Simulation summary

With hybrid DFT (HSE06), we obtain for a neutral N vacancy (next to 2 Ge and 2 Si) in HfGe2Si3N8 (C2/m) (56-atom cell, from the pure elements) (remark: doubtful: it includes the strain energy of another functional's geometry) an E_form of 3.99 eV.
With DFT-PBEsol, we obtain for Ti3Nb2C2N3 (I4/mmm) a C33 of 646.3 GPa, a C44 of 152.8 GPa, a Poisson's ratio (Voigt–Reuss–Hill average) of 0.239, a vL (polycrystal) of 9.229 km s⁻¹, an isotropic aggregate VS of 5.402 km s⁻¹ and a Debye temperature ΘD from the average sound velocity of 826.4 K.
With hybrid DFT (HSE06), we obtain for Al24GeP15As4Sb4 (Cm) a calculated width of the largest electronic gap close to EF of 1.095 eV and a calculated E_LUMO − E_HOMO of 0.000 eV.
With r2SCAN+rVV10+SOC, we obtain for Bi substituting for Si (site 4 of 4) in CoPd3Si4 (Pm) (1 in 16) (remark: doubtful: it includes the strain energy of another functional's geometry) a substitution energy of 2.31 eV.
With PET-OMat-S (machine-learned potential), we obtain for the Co(Zr)^× defect (14-fold site) in Zr6CoSe2 (P31m) (27-atom cell, from the pure elements) an E_form of 1.25 eV.
Calculations on RuRh7 (Fm-3m) with DFT (LDA) yield an average DOS within approximately ±0.4 eV of the Fermi level of 1.315 states/eV per atom.
With DFT-PBEsol, we obtain for Au5Ag6Ga (Immm) a calculated band-gap energy of 0.00 eV.
With DFT-PBEsol, we obtain for the V(B)^× defect in CaRuB (P4/nmm) (24-atom cell, from the pure elements) an E_form of 2.69 eV.
Calculations on the BaPd2InAl (100) surface (P4/nmm) (4.6 Å film) with r2SCAN+rVV10 (remark: doubtful) yield an average DOS within approximately ±0.2 eV of the Fermi level of 0.508 states/eV per atom.
Calculations on a nanosheet of GaGeSe (R-3m) (2 layers) with HSE06+D3 yield a ⟨dNN⟩ of 2.442 Å, a thickness between the outermost atoms of 19.31 Å and a mean interlayer spacing ⟨d⟩ of 11.38 Å.
With DFT (r2SCAN), we obtain for the Zn(Ag) defect (site 2 of 6) in Ag3Al5 (P3m1) (16.7% Zn) an average DOS within approximately ±0.4 eV of the Fermi level of 0.336 states/eV per atom.
With DFT-PBEsol, we obtain for a (100) thin film of La3B2N4 (about 7 Å thick) a work function φ of 2.75 eV.
With DFT (r2SCAN), we obtain for the MgMnSi (100) surface (P4/nmm) (7.6 Å film) (remark: doubtful) a specific surface energy of 1.38 J/m².
Calculations on the Ba5RhAu2 (100) surface (Pbam) (9.0 Å film) with PET-OMAD-S (machine-learned potential) yield a specific surface energy of 0.17 J/m².
With DD-r2SCANH, we obtain for HfGe3O8 (P2/m) a calculated width of the largest electronic gap close to EF of 4.507 eV and a calculated E_LUMO − E_HOMO of 4.507 eV.
Calculations on the La4GeSb (100) surface (P21/m) (12.2 Å film) with HSEsol yield an average DOS within approximately ±0.2 eV of the Fermi level of 0.613 states/eV per atom.
With HISS, we obtain for a nanosheet of ordered Hf0.8Zr0.2Se2 (C2/m) (2 layers) a calculated band-gap energy of 1.50 eV.
With DFT (r2SCAN), we obtain for PdAu6 (P4/mmm) a cell parameter a of 4.008 Å, a c-axis length of 8.055 Å, a density of 16.53 g/cm^3, a ⟨dNN⟩ of 2.806 Å and a mean interatomic distance between gold and its 8 nearest neighbouring atoms of 2.835 Å.
With hybrid DFT (HSE06), we obtain for the Cs2NiPo2 (100) surface (Immm) (7.9 Å film) a calculated lowest direct bandgap of 0.876 eV.
Calculations on the Sc3ZnAl3Ge2 (10-10) surface (P-62m) (17.6 Å film) with HISS (remark: doubtful: it includes the strain energy of another functional's geometry) yield a specific surface energy of 1.20 J/m².
With DFT-PBEsol, we obtain for a (11-20) thin film of IrCo2Ni (about 8 Å thick, with Pt for the outermost Co) a ⟨dNN⟩ of 2.398 Å, a thickness between the outermost atoms of 6.671 Å and a nearest-neighbor distance between a substituted site and the rest of the film of 2.493 Å.
Calculations on chalcopyrite-type ZnGeP2 with HSE12s yield a calculated band-gap energy of 1.94 eV. Experiment gives it a band gap of 2.2 eV.
With DFT-PBEsol, we obtain for the (100) surface of InGa4P5 (I-4m2) (7.8 Å film) a specific surface energy of 0.82 J/m².
With DFT-PBEsol, we obtain for the As(Nb) defect (site 1 of 2) in NbSe2 (P63/mmc) (1 in 12) an average DOS within approximately ±0.4 eV of the Fermi level of 0.615 states/eV per atom.